Calculated properties

## AsBi2Hg4K [P4/mmm]
HSE06 results
remark: doubtful: it includes the strain energy of another functional's geometry
excess enthalpy over a mechanical mixture of P4/mmm KHg4Bi3 and P4/mmm KHg4As3: 35.84 meV/atom